DFT results

Calculations on a full inhibitor layer of 1,2,4-triazole (bound by triazole + OH* → C2H2N3* + H2O) on a-Al₂O₃ with an OH site density of 7.2 sites/nm² (surface cell area 1.11 nm², 2.7 molecules nm⁻²) with rev-vdW-DF2//r²SCAN+rVV10 (remark: r2SCAN+rVV10 missed its lab check on layers' densities and losses; another form might fill its gaps; one patch of a glass that a learned potential made; sensitive to the site; some protons have moved; the slab has a lower form) yield an average reaction energy per molecule of -0.45 eV and an energy change on re-adsorption of the most loosely bound inhibitor molecule of -0.35 eV.
Calculations on an isolated neutral Nb–Ta atom pair (lowest electronic state found, relative to the separated-atom limit) with scalar-relativistic CCSD(T) (remark: not checked against measurements) yield an E_int at R = 0.9 Å of 353.4 eV and an E_int at R = 1 Å of 211.2 eV.
Calculations on the reaction SiMe3(NHSiMe3) → hmds* + H* (by N-H scission, opening one of the surface's Si-O bonds; SiMe3(NHSiMe3) = hexamethyldisilazane) on a-SiO₂ with an OH site density of 4.1 sites/nm² (at a gas pressure of 10 Pa, in a 1.45 nm² simulation cell) with transition-state theory on HSE06-D3(BJ)//r²SCAN+rVV10 (remark: r2SCAN+rVV10 missed its lab check on sticking probabilities; one patch of a glass that a learned potential made; the adsorbed and transition states count from slightly different forms of the surface; the slab has a lower form; with estimated vibrations) yield a base-10 logarithm of the unimolecular rate constant from the adsorbed state in s⁻¹ at 250 °C of -1.8.
With r²SCAN+rVV10, we obtain for CoCp2 adsorbed on hydroxylated monoclinic HfO2(-111), with 2.3 terminal OH and 2.3 bridging OH per nm² (non-dissociative adsorption, θ = 0.76 nm⁻²) (remark: not checked against measurements) an adsorption energy (negative if bound) of -1.00 eV.
Calculations on the reaction CH3C(CH2)C(CH2)(CH3)O* + O* → CH3C(CH2)(O)C(CH2)CH2* + OH* on Ru(10-11) with harmonic transition-state theory on RPBE//rev-vdW-DF2 yield a log10 k_fwd (s⁻¹ per site, unit coverages) at 200 °C of -2.5, a log10 k_fwd (s⁻¹ per site, unit coverages) at 300 °C of 0.2, a log10 k_fwd (s⁻¹ per site, unit coverages) at 400 °C of 2.1 and a 300 °C reverse rate constant per site at unit coverages, log10(k/s⁻¹) of 2.5.
Calculations on an In atom (bonded to 6 O; 2.80 Å from the defect) at interstitial H (charge +1; as a hydroxyl; nearest metals Zn at 2.4 Å, Zn at 2.4 Å, In at 2.7 Å, In at 2.7 Å and In at 2.7 Å) in reduced-density amorphous InGaZnO₄ (ρ = 5.24 g cm⁻³) with DFT (r2SCAN) (remark: not checked against measurements; a learned potential made the glass; without the cell's charged background, about 0.2 eV higher per unit of positive charge; with the core hole its sign may differ) yield an initial-state In 1s core-level binding energy shift relative to the In average in the defect-free film of 0.14 eV and an In 1s binding energy shift in the initial-state approximation, relative to the same atom without the defect of 0.45 eV.
Calculations on an O atom (bonded to 1 In and 2 Ga; 3.16 Å from the defect) at interstitial H (charge -1; as H on metal; nearest metals In at 1.9 Å, In at 2.0 Å, Ga at 2.6 Å, In at 2.9 Å and Ga at 3.4 Å) in amorphous In-Ga oxide (In:Ga = 1:1) with DFT (r2SCAN) (remark: such values missed their lab check; a learned potential made the glass; usually not the lowest form at this charge; includes a lasting rearrangement of the glass) yield a ¹⁷O QCC (C_Q) of 5.22 MHz and a quadrupolar asymmetry of 0.16.
With DFT (PBEsol), we obtain for a substitutional Ru impurity at the Ti site (Ru_Ti) in rock-salt titanium nitride (Fm3̄m, #225) (remark: not checked against measurements) a formation energy change ΔE_form for a -1.5% hydrostatic change in cell volume of 17 meV, a formation energy change ΔE_form for a +1.5% hydrostatic change in cell volume of -16 meV, an E_f(ε) − E_f(0) for biaxial strain ε = -2% in the (001) plane of 44 meV, an E_f(ε) − E_f(0) for biaxial strain ε = +2% in the (001) plane of -26 meV, a formation energy relative to the unstrained crystal at -1% strain under [100] uniaxial stress of 9 meV and a formation energy relative to the unstrained crystal at +1% strain under [100] uniaxial stress of -6 meV.
Calculations on a substitutional Be impurity at the In site (Be_In) in bixbyite indium oxide (In site type: 6 × O at mean 2.19 Å, spin polarization 2 μB at q = +1 and 1 μB at q = 0) with DD-r²SCAN (remark: the same atoms are lower as another defect; such values missed their lab check) yield a relaxation energy in charge state +1, from the equilibrium geometry of charge state 0 of 1.10 eV, a S (q = +1, from the q = 0 geometry) of 35, an effective vibrational quantum ħΩ at charge +1 along the generalized coordinate Q between charge states +1 and 0 of 28 meV, a relaxation energy in charge state 0, from the equilibrium geometry of charge state +1 of 1.22 eV, a S (q = 0, from the q = +1 geometry) of 35 and an effective vibrational quantum ħΩ at charge 0 along the generalized coordinate Q between charge states +1 and 0 of 31 meV.
Calculations on a complex of an O self-interstitial and a substitutional Ge impurity at the Ga site (Oᵢ–Ge_Ga) in β-gallium oxide (most stable configuration of each charge state) with DD-r²SCAN (remark: not checked against measurements) yield a lowest principal value of the elastic dipole tensor for q = -1, EF = E_VBM (positive = expansive) of 7.5 eV, a P2 (principal elastic dipole components ordered P1 ≤ P2 ≤ P3, positive = expansive), q = -1, EF = E_VBM of 15.5 eV and an elastic dipole tensor, max. principal value (q = -1, EF at VBM, > 0 for expansion) of 16.5 eV.
With r²SCAN ΔSCF on HSE06 geometries, we obtain for an O atom (bonded to 2 Al at 1.73 to 1.78 Å and 1 Zn at 2.10 Å; 2.6 Å from the defect's centre; 0.2 Å into the amorphous InGaZn4O7 from the interface) at C on O's site with added H (charge -1; 1.6 Å into the amorphous InGaZn4O7 from the interface) in a stack of all-amorphous Al₂O₃-on-InGaZn₄O₇ stack (remark: atoms' shifts narrowly missed their lab check; one small model of the interface; a lower structure may be missing) a ΔBE(O 1s) vs. the interior mean of defect-free amorphous InGaZn₄O₇ of -0.29 eV.
Calculations on the gas-phase dissociative ionization e⁻ + GeCl3(NH2) → GeCl2(NH2) + Cl⁺ + 2 e⁻ with r²SCAN-D4//ωB97X-D3(BJ) (remark: not checked against measurements) yield a thermochemical threshold at 0 K of 16.77 eV.